DFT results

1. 3C-SiC in F-43m, +1.5% biaxial strain in the (111) plane: GAM calculated VBM–CBM gap 1.88 eV; vs measured: unstrained SiC (3C, F-43m): band gap 2.2 eV (298 K)
2. orthorhombic Li4CuNBrCl in Imm2, (010)-plane biaxial strain: +1%, cell clamped out of plane: HSE calculated VBM–CBM gap 2.45 eV
3. trigonal SrBeSbH in P3m1, uniaxially strained by +3% along [0001]: DFT-LDA calculated VBM–CBM gap 1.37 eV
4. 1T-TiS2 in P-3m1, +1.2% shear strain between [1-100] and [11-20]: HISS calculated VBM–CBM gap 0.89 eV; vs measured: unstrained TiS2 (P-3m1): band gap 0.2 eV (approximate, degenerate semiconductor)
5. monoclinic Pb3SnS4 in C2/m, (001)-plane biaxial strain: +1.5%: HSE calculated VBM–CBM gap 0.49 eV
6. NiB4 in R-3m, -1% biaxial strain in the (0001) plane: PBEsol+DMFT calculated VBM–CBM gap 0.00 eV
7. cubic YMgLa2 in Fm-3m, at the lattice parameters of CaMgLa2: HSE calculated VBM–CBM gap 0.00 eV
8. trigonal Sn4Ge7Si in P3m1, (0001)-plane biaxial strain: -3%: HSE calculated VBM–CBM gap 0.00 eV